DFT-PBEsol run on rhombohedral Zr5Ti2N7 [R-3m, No. 166] finished: electronic density of states near the Fermi level (within about 0.4 eV) = 0.347 states/eV per atom, Hill shear modulus = 167.5 GPa, Young's modulus (Voigt–Reuss–Hill average) = 417.1 GPa, single-crystal elastic constant C11 = 480.0 GPa, single-crystal elastic constant C12 = 144.5 GPa, single-crystal elastic constant C13 = 188.3 GPa
DFT-PBEsol run on monoclinic Mg2Y6C [C2/m, No. 12], (001) surface plane, 11.4 Å film finished: average nearest-neighbor distance ⟨dNN⟩ = 2.615 Å, slab thickness between the outermost nuclei = 8.544 Å, smallest interatomic separation = 2.384 Å
hybrid DFT (HSE06) run on tetragonal BaRh2SnAs [I4mm, No. 107], P_As defect, 1 in 5 finished: electronic density of states near the Fermi level (within about 0.4 eV) = 0.347 states/eV per atom
DFT (r2SCAN) run on ZnIn2Se4 [P-42m], neutral Zn vacancy, 28-atom cell finished: net spin magnetisation per cell = 2 μ_B, largest on-site spin moment = 0.348 μ_B
r2SCAN+D3(BJ)-ATM run on monoclinic In3Ga3PAs5 [Cm, No. 8] finished: formation energy from the elements = -0.4 eV per atom
DFT-PBEsol run on tetragonal LaTi2O6 [I-42m, No. 121] finished: electronic density of states near the Fermi level (within about 0.4 eV) = 0.524 states/eV per atom
hybrid DFT (HSE06) run on In2Ga2STe5 [Cm] finished: formation energy from the elements = -0.4 eV per atom
SevenNet-0 (machine-learned potential) run on monoclinic Hf5NbIn2 [C2/m, No. 12], Mg_In defect, 1 in 8 (remark: doubtful: it relaxed to a cell whose proportions differ from the given one's by over 8%) finished: substitutional energy = 0.5 eV
GAM run on orthorhombic Co7Ni5 [Pmm2, No. 25], V_Co^0 defect (site 1 of 5), 36-atom cell, Ni-rich (remark: doubtful: it includes the strain energy of another functional's geometry) finished: ΔEf = 2.3 eV
DFT (r2SCAN) run on SrMn2F6 [P-31m], (10-11) surface, 10.5 Å film (remark: doubtful: the result may have an error that comes from the set-up or the analysis) finished: largest on-site spin moment = 4.414 μ_B
GW (G₀W₀@PBEsol) run on tetragonal CsLiI2 [P4/nmm, No. 129] finished: calculated bandgap = 5.0 eV
DFT (LDA) run on cubic PtBiS [P213, No. 198], (001) surface plane, 9.4 Å film finished: calculated bandgap = 0.0 eV